Computed values

gaseous MnMe, name: methylmanganese | ωB97M-V//ωB97X-D3(BJ) | Mn(4s) character of the attached electron's orbital at the anion's equilibrium geometry: 67 % | Mn(3d) character of the attached electron's orbital at the anion's equilibrium geometry: 12 % | C(2p) character of the attached electron's orbital at the anion's equilibrium geometry: 5 % | fraction of the relaxed anion's excess-electron orbital outside the occupied free-atom shells: 12 % | root-mean-square radius of the excess electron's orbital at the optimized anion geometry: 2.5 angstrom
gaseous Mn(CO), name: carbonylmanganese | ωB97M-V//ωB97X-D3(BJ) (remark: spin-contaminated) | Mn(4s) character of the attached electron's orbital at the anion's equilibrium geometry: 78 % | Mn(3d) character of the attached electron's orbital at the anion's equilibrium geometry: 10 % | fraction of the relaxed anion's excess-electron orbital outside the occupied free-atom shells: 9 % | root-mean-square radius of the excess electron's orbital at the optimized anion geometry: 2.3 angstrom